Calculated properties

DFT-HSE06 predicts that the (001) surface of Nb2CoSi2 [C2/m] (15.9 Å film) has a mean density of states in a window of roughly ±0.2 eV centred on EF of 0.385 states/eV per atom.
DFT-r2SCAN gives the (100) surface plane of In₂Sn₅ [#71] (8.4 Å film) a work function φ of 4.09 eV.
rev-vdW-DF2 gives the (10-10) surface plane of TiTa₆Nb₂ [#164] (8.0 Å film) a work function φ of 4.18 eV.
DFT-r2SCAN gives the (11-20) surface of La2GaTe [R-3m] (10.8 Å film) a calculated band gap Eg of 0.00 eV.
DFT (LDA) predicts that a neutral P vacancy (site 4 of 4) in P [Amm2] (24-atom cell, from the pure elements) (remark: doubtful: it includes the strain energy of another functional's geometry) has a defect formation enthalpy ΔHf of 1.78 eV.
DFT (LDA) predicts that a neutral Cu vacancy (V_Cu) (site 4 of 7) in Cu₁₄ZnGe [#38] (48-atom cell) has a mean density of states in a window of roughly ±0.4 eV centred on EF of 0.300 states/eV per atom.
DFT-r2SCAN predicts that Zr at the Ti position (Zr_Ti) in MgTiCu₄ [#216] (1 in 4) has a ΔE_sub of -0.53 eV.
DFT (LDA) predicts that the (11-20) surface plane of SrMgAu₂Ge₂ [#164] (8.9 Å film) (remark: doubtful: it includes the strain energy of another functional's geometry) has a surface energy of 0.99 J m-2.
DFT-HSE06 predicts that N at the O position (N_O) (next to 2 Cu) in YCuO₃ [#57] (1 in 24) has a calculated largest eigenvalue gap in the neighborhood of the Fermi level of 2.159 eV, a calculated electronic gap between occupied and empty levels of 2.159 eV, a net magnetic moment of the simulation cell (spin only) of 1 Bohr magnetons and a highest spin moment of any atom of 0.788 Bohr magnetons.
MS-B86bl gives the (110) surface plane of TiMnRuAl [#216] (6.3 Å film) (remark: doubtful) a total magnetic moment per atom of 0.68 μB per atom.
WC predicts that Y₃ZnAl₂ [#123] has a mean density of states in a window of roughly ±0.4 eV centred on EF of 0.598 states/eV per atom.
r2SCAN+SOC gives ScZrRuGa [#99] a mean density of states in a window of roughly ±0.2 eV centred on EF of 0.300 states/eV per atom and an avg. Fermi velocity vF of 3.467 10⁵ m/s.
DFT-r2SCAN predicts that La₂RhAgBi₄ [#115] has a cell length a of 4.686 Å and a lattice constant c of 10.13 Å.
DFT-HSE06 predicts that neutral antisite Au on the In sublattice (Au_In) (next to 3 Ag, 5 Au and 2 In) in Au₃Ag₂In₃ [#12] (24-atom cell, from the pure elements) (remark: doubtful: it includes the strain energy of another functional's geometry) has a defect formation enthalpy ΔHf of 0.33 eV.
DFT-HSE06 predicts that the (11-20) surface of AuInBi [P63mc] (4.5 Å film) has a mean density of states in a window of roughly ±0.2 eV centred on EF of 0.606 states/eV per atom.
PET-OMat-S (machine-learned potential) gives the (110) surface plane of Ir₃Se₂Te₄ [#12] (11.6 Å film) a surface energy of 0.96 J m-2.
vdW-DF2 gives the (11-20) surface plane of BaLa₂Co [#166] (6.0 Å film) a mean density of states in a window of roughly ±0.2 eV centred on EF of 1.237 states/eV per atom.
DFT-HSE06 predicts that the (010) surface plane of LaCrS₃ [#62] (7.5 Å film) has an ionization potential (IP) of 6.03 eV.
DFT-HSE06 gives In at the Pd position (In_Pd) (4-fold site) in Y₂Pd₃AgAl₄ [#21] (1 in 9) a mean density of states in a window of roughly ±0.4 eV centred on EF of 0.464 states/eV per atom.
PET-OMat-S (machine-learned potential) gives Sn at the Si position (Sn_Si) in SrRhCoSi₂ [#119] (1 in 10) a ΔE_sub of 0.97 eV.
r2SCAN+rVV10 gives Au substituting for Co in CoPd3Si4 [Pm] (1 in 4) a mean density of states in a window of roughly ±0.4 eV centred on EF of 0.265 states/eV per atom.
DFT-PBEsol gives Li₂SiS₃ [#36] a directional harmonic mean hole mass ⟨1/mh*⟩⁻¹ of 1.179 m_0, an isotropic shear modulus μ (Hill approximation) of 16.19 GPa, a Young's modulus E in the Hill approximation of 42.67 GPa, a Poisson's ratio (Voigt–Reuss–Hill average) of 0.318, a polycrystalline longitudinal sound velocity of 5.520 km/s and an isotropic aggregate VS of 2.854 km/s.
TASK gives Cd at the Ca position (Cd_Ca) in Ca₄GeP [#123] (1 in 16) a mean density of states in a window of roughly ±0.4 eV centred on EF of 0.350 states/eV per atom.
optB88-vdW gives the (100) surface plane of Fe₂ZrSi₂ [#139] (3.8 Å film) a work function φ of 4.50 eV.